Calculated properties

At the LAK on r2SCAN geometries level, an O atom (bonded to 2 In and 2 Zn; 2.37 Å from the defect) at an O vacancy holding one H (charge -1; as H on metal; the missing O was bonded to 1 In and 3 Zn; nearest metals Zn at 1.7 Å, In at 2.0 Å, Zn at 2.3 Å, Zn at 3.1 Å and Zn at 3.2 Å) in a-InGaZnO4 at a low density of 4.75 g/cm³ (remark: such values missed their lab check; a learned potential made the glass; it may ionize in a larger cell; metals trap two of the electrons, and in HSE06 such forms are almost never as stable as charge +1) shows a ¹⁷O QCC (C_Q) of -2.05 MHz.